Calculated properties

* interstitial O near the interface of Al2O3 on As-terminated In0.5Ga0.5As(001), 0.4 Å into the In0.5Ga0.5As from interface 1, the upper As-terminated (001) face of In0.5Ga0.5As against Al2O3, bonded to 3 Al at charge 0, bonded to 3 Al at charge -2: TASK (remark: one site in one model; shallow levels aren't counted; the defect moves or rebonds away from this site; its depth differs with its charge) equilibrium trap charge state with the Fermi level at Ev of In0.5Ga0.5As -1 e, most stable defect charge when the Fermi energy is at the bottom of the In0.5Ga0.5As conduction band -2 e